Computed values

- AgMgGaSe3 (C2221): r2SCAN+rVV10 G-modulus 17 GPa, modulus of elasticity in tension 47 GPa
- P3Ti5 (Pnma, no. 62), N at an interstitial site: r²SCAN E_bind (single N interstitial) 0.78 eV, ΔV_rel(N_i) 11.7 Å^3, ΔM_tot of the cell on adding one N atom 0.00 Bohr magnetons
- Si2H2S3 (P-421c): derived from HSE06, and from the study of self-trapping (r2SCAN+rVV10, with the carrier's self-interaction removed), with any spin-orbit correction calculated Eg (incl. any SOC shift) − STH level depth 3.45 eV
- O4SiZn2-II, neutral O-site vacancy, oxygen-rich environment: r²SCAN energy of formation 5.37 eV
- Ga3Ni2 (P-3m1, no. 164): r²SCAN magnetic moment per atom 0.00 μB per atom
- CuBe2GaTe4 (I-42m): r²SCAN theoretical density 5.51 g/cc, decomposition energy (negative if stable) 19 meV atom⁻¹, cohesive energy per atom 3.31 eV atom⁻¹
- AgHg2BSe4 (I-42m), (101) surface: r2SCAN+rVV10 (remark: perhaps lowered by a distortion) surface energy per unit area 0.36 J m-2
- MgZr8(1 0 0) (Cmcm, no. 63): GGA-PBEsol surface energy per unit area 1.66 J m-2